DFT results

[PBE0-D3(BJ)/SMD//B3LYP-D4] the aqueous cleavage of the Si-N bond of Si(OSiH3)2(NH2)-NHSiH3 (a cluster model of silicon oxynitride) by F⁻ with NH4⁺, 3 further explicit waters, etchant at 1 mol/L, its parts already together, associative path (remark: this method missed its lab check): Gibbs free energy of the third intermediate (adduct) relative to the separated reactants at 25 °C = 32.6 kJ mol⁻¹, free energy of the H-transfer transition state TS4 relative to the isolated reactants at 25 °C = 34.2 kJ mol⁻¹, relative Gibbs energy of intermediate 4 (adduct, 25 °C, separated reactants taken as zero) = 28.1 kJ mol⁻¹, relative Gibbs energy of TS5 (H transfer, 25 °C, separated reactants = 0) = 25.6 kJ mol⁻¹, ΔG for forming the fifth intermediate, an adduct, from the separate reactants at 25 °C = -0.1 kJ mol⁻¹, relative free energy of TS6 (Si-N scission, 25 °C, isolated reactants = 0) = 15.7 kJ mol⁻¹